DFT results

| compound | symmetry | system | method | result |
|---|---|---|---|---|
| W3Nb | Cmcm | dilute-limit Cu incorporation | r2SCAN | enthalpy of solution of Cu 1.64 eV; ΔH_sol(Cu) at saturation 1.64 eV; Cu impurity relaxation volume Ω_rel -2.4 Å³; enthalpy of solution at saturation relative to that from the pure element 0.00 eV |
| Cs2Cd6S7 | P-421m | - | r2SCAN+rVV10 | bulk modulus B 41 GPa |